SevenNet-l3i5 (machine-learned potential) run on SnSi4C5 (P3m1), +2% uniaxial strain along [1-100] finished: strain energy per atom = 4.223 meV/atom, σ_uniaxial (tensile > 0) = 5.878 GPa
DFT-r2SCAN run on In2Ga3AlP6 (P3m1) finished: enthalpy of formation = -0.47 eV atom⁻¹
MACE-MPA-0 (machine-learned potential) run on rhombohedral La2ScAlO6 (R-3) (remark: without LO-TO splitting) finished: maximum zone-center phonon frequency (no LO-TO splitting) = 678 cm⁻¹
HSE06@PBE run on rhombohedral ordered Ga0.5Al0.5N (R3m), +3% equibiaxial strain in (11-20), other strain components zero finished: theoretical smallest direct gap = 3.380 eV
optB88-vdW run on W4S5Se3 (P3m1) finished: theoretical Eg = 0.70 eV
SevenNet-0 (machine-learned potential) run on tetragonal TiTaC2 (P4/mmm) finished: mean atomic volume = 10.8 Å3/atom
DFT-r2SCAN run on CuZr (Cmcm) finished: average DOS within approximately ±0.2 eV of the Fermi level = 0.893 states/eV per atom, relative energy vs. the Cm polymorph = 9.55 meV/atom
DFT-PBEsol run on cubic manganese disulphide (MnS2) (Pa-3) finished: crystal density = 4.924 g/cm^3, mean nearest-neighbour distance = 2.259 Å, unit-cell parameter a = 5.435 Å, average distance from the S site to its 4 nearest neighbors = 2.261 Å [experiment: MnS2 (hauerite, Pa-3): density 3.46 g/cm³ (specific gravity)]
DFT-r2SCAN run on Ta6CN2 (P312), +1.6% biaxial strain in the (10-10) plane, other dimensions held finished: theoretical Eg = 0.00 eV
DFT-PBEsol run on trigonal PdCr2RuP4 (P-3m1) finished: average DOS within approximately ±0.2 eV of the Fermi level = 0.570 states/eV per atom
DFT-PBE run on cubic KAgGeF6 (F-43m) finished: crystal density = 3.525 g/cm^3, mean nearest-neighbour distance = 2.040 Å, unit-cell parameter a = 8.566 Å, average distance from the Ge site to its 6 nearest neighbors = 1.839 Å
DFT-PBE run on monoclinic ZrSiC2 (Cm), [001] axis strained uniaxially by -3% finished: mean atomic volume = 12.1 Å3/atom
DFT-PBE run on tetragonal Li2NiH4 (I4/mmm) finished: mean atomic volume = 8.3 Å3/atom
DFT-HSE06 run on InB2N3, sheet, +3% uniaxial strain in its plane, at right angles to a shortest lattice vector finished: CBM depth below vacuum = 1.63 eV
PET-OMat-S (machine-learned potential) run on rhombohedral ZrRuSiN (R3m) (remark: doubtful: it relaxed to a cell whose proportions differ from the given one's by over 8%) finished: B0 = 124 GPa
PBE+D3(BJ) run on rhombohedral ordered AlSe0.5S0.5 (R3m) finished: lowest ω_opt(Γ) (< 0 if imaginary) = 73.43 cm⁻¹